Calculated properties

monoclinic Hf0.5Zr0.5O2, space group P21/c, anion-doped with nitrogen (3.12% of anion sites) and containing 1.56% compensating oxygen vacancies, clamped to the polar phase's (111) plane at -2% biaxial strain, in its own lowest orientation, one quasi-random Hf16Zr16O61N2 cell by r2SCAN+rVV10 (remark: not checked against measurements; the monoclinic phase is strongly distorted) -> energy difference from the polar Pca2_1 film, E − E_film(Pca2_1) 5.6 meV per formula unit
Y-doped polar orthorhombic HfO2 (Pca2₁) with Y on 6.25% of cation sites and charge-compensating vacancies on 1.56% of O sites, clamped to the polar phase's (111) plane at -2% biaxial strain, in its own lowest orientation, one quasi-random Hf30Y2O63 cell by r²SCAN (remark: not checked against measurements) -> energy difference from the polar Pca2_1 film, E − E_film(Pca2_1) -0.7 meV per formula unit
polar o-Hf0.5Zr0.5O2 with 12.5% of the cations replaced by Ti, clamped to the polar phase's (001) plane at -2% biaxial strain, in its own lowest orientation, one quasi-random Hf14Zr14Ti4O64 cell by HSE06 on r2SCAN+rVV10 geometries (remark: not checked against measurements) -> energy difference from the polar Pca2_1 film, E − E_film(Pca2_1) -23.8 meV per formula unit
tetragonal (P42/nmc) ZrO2 with Ti on 12.5% of the cation sites, clamped to the polar phase's (001) plane at 0% biaxial strain, in its own lowest orientation, one quasi-random Zr28Ti4O64 cell by LDA (remark: the same calculation in r2SCAN+rVV10 missed its lab check) -> energy difference from the polar Pca2_1 film, E − E_film(Pca2_1) 10.3 meV per formula unit
non-polar orthorhombic (Pbcn) Hf0.5Zr0.5O2 with Sn on 6.25% of the cation sites, clamped to the polar phase's (001) plane at 0% biaxial strain, in its own lowest orientation, one quasi-random Hf15Zr15Sn2O64 cell by r²SCAN (remark: not checked against measurements) -> energy difference from the polar Pca2_1 film, E − E_film(Pca2_1) 41.7 meV per formula unit
O-deficient antipolar orthorhombic (Pbca) ZrO2 with 1.56% of the O sites vacant, uncompensated, clamped to the polar phase's (111) plane at 0% biaxial strain, in its own lowest orientation, Zr32O63 cell by LDA (remark: not checked against measurements) -> energy difference from the polar Pca2_1 film, E − E_film(Pca2_1) -14.2 meV per formula unit
P21/c monoclinic phase of HfO2 with Mg dopants at 6.25% of cation sites and charge-neutralizing O vacancies at 3.12% of sites, clamped to the polar phase's (111) plane at +2% biaxial strain, in its own lowest orientation, one quasi-random Hf30Mg2O62 cell by LDA (remark: not checked against measurements) -> energy difference from the polar Pca2_1 film, E − E_film(Pca2_1) -2.2 meV per formula unit
Er-doped polar orthorhombic HfO2 (Pca2₁) with Er on 6.25% of cation sites and charge-compensating vacancies on 1.56% of O sites, clamped to the polar phase's (111) plane at 0% biaxial strain, in its own lowest orientation, one quasi-random Hf30Er2O63 cell by PBEsol (remark: not checked against measurements) -> energy difference from the polar Pca2_1 film, E − E_film(Pca2_1) 0.0 meV per formula unit